Simulation summary

According to r2SCAN molecular dynamics, the recoil ejection of SiBr from the surface of Si(111) with one Si-H bond per outermost atom, of which 0.9 per nm² are converted to Si-Br (single trajectory, recoil energy 18.78 eV, whole SiBr group kicked along the outward surface normal, 3 Si–Si bonds to the surface, group's Si atom 2.26 Å below the topmost atom, 1.15 nm² cell, 0 K) has a spin magnetic moment within the atom-centered spheres of the SiBr at 73.42 fs into the trajectory of 0.18 μB, a spin magnetic moment within the atom-centered spheres of the SiBr at 87.69 fs into the trajectory of 0.16 μB and a spin magnetic moment within the atom-centered spheres of the SiBr at 100.46 fs into the trajectory of 0.16 μB.